Calculated properties

When Ni6InSb (space group P-6m2) is calculated with LDA, the density of states N(E) averaged over approximately EF ± 0.4 eV is 0.904 states/eV per atom.
When Cu6Zn5Ge (space group P2/m) is calculated with r²SCAN, the a-axis lattice constant is 4.412 Å, the b lattice parameter is 5.418 Å and the unit cell dimension c is 6.545 Å.